Mo (Im-3m), substitutional-interstitial Cl-N pair (Cl on the Mo site), 108-site cell, 2.78 Å separation, no common host neighbours, N with 5 Mo neighbours / RPBE on rescaled r²SCAN geometries (remark: not checked against measurements; the interaction reaches far, so further shells and periodic images may matter) / binding energy E_b (positive values indicate an attractive interaction) 0.761 eV
Cu (Fm-3m), substitutional-interstitial Co-N pair (Co on the Cu site), cell with 108 lattice sites, defect–defect distance 3.12 Å, 3 bridging host atoms, N 6-fold coordinated to Cu / PBEsol on rescaled r²SCAN geometries (remark: not checked against measurements) / binding energy E_b (positive values indicate an attractive interaction) -0.071 eV